r2SCAN run on Na2LiRhCl6 in #146, neutral vacant sodium site (site 1 of 2), 30-atom simulation cell, with respect to the elemental phases finished: energy of formation = 4.36 eV
rev-vdW-DF2 run on BeCd2SeTe2 in #119 finished: average electron effective mass = 0.10 m₀
r2SCAN run on Mg4SnTe2Se3 in #8 finished: V/N = 30.4 Å³/atom
r2SCAN+D3(BJ)-ATM+SOC run on VPt8 in #139 finished: computed bandgap = 0.00 eV